Calculated properties

* monoclinic BeAu₂I₃Br (Cm): mTASK electron effective mass 0.30 m0
* tetragonal Ba₂STe (P4/mmm): DFT-HSE06 computed energy gap 2.53 eV
* cubic Ni₃PdGa₈ (Pm-3m): DFT-PBEsol formation energy per atom -0.37 eV atom⁻¹
* ZrSe2Cl2 (P-1): HSE06+D3 (remark: without LO-TO splitting) highest optical phonon frequency at Γ 337 cm-1
* KTlI2 (R3m): DFT-r2SCAN lowest optical phonon frequency at Γ (imaginary shown as negative) 39.86 cm-1, orientationally averaged electronic relative permittivity ε_r,∞ 3.665, orientationally averaged refractive index in the long-wavelength limit 1.914, n_e − n_o -0.006
* orthorhombic SrRh₂Sn₂ (Fmmm): PBEsol+DMFT largest lasting magnetic moment of any d shell in the paramagnetic regime 0.035 μB, largest equal-time local magnetic moment of any d shell 1.139 μB, m*/m_band 1.067
* monoclinic Li₂Tl₂STe₃ (C2): DFT-PBEsol (remark: doubtful) static relative permittivity 15.8
* monoclinic Cs₂KH₆N₃ (Cm): DFT-PBEsol frequency of the highest optical mode at Γ in the computed cell 3371 cm-1
* rhombohedral InAl₂B₂As₅ (R3m), +2.25% shear, axes [11-20] and [0001]: PET-OMat-S (machine-learned potential) (remark: without LO-TO splitting) highest optical phonon frequency at Γ 613 cm-1
* monoclinic HfSn₄S₁₀ (C2/m): evGW0@PBEsol computed minimum direct band gap 2.127 eV
* ZrFe2Si2 (I4/mmm): SevenNet-l3i5 (machine-learned potential) average volume per atom 13.8 Å^3/atom
* trigonal MgCu₂S₂ (P-3m1): DFT-PBEsol formation energy per atom -0.66 eV atom⁻¹